Simulation summary

* MoZn3 (Pm-3m), neutral Zn vacancy, 32-atom cell: PBEsol+DMFT long-time d-shell moment in the paramagnet (maximum over sites) 0.130 μB, largest unscreened (instantaneous) d-shell local moment 1.694 μB
* LiMnCl3 (R-3): PBEsol+DMFT long-time d-shell moment in the paramagnet (maximum over sites) 4.858 μB, largest unscreened (instantaneous) d-shell local moment 4.872 μB
* Co3CuN (Pm-3m), B substituting for N, 1 in 8: PBEsol+DMFT long-time d-shell moment in the paramagnet (maximum over sites) 0.933 μB, largest unscreened (instantaneous) d-shell local moment 1.617 μB
* HfZrVS6, sheet: PBEsol+DMFT long-time d-shell moment in the paramagnet (maximum over sites) 1.037 μB, largest unscreened (instantaneous) d-shell local moment 1.866 μB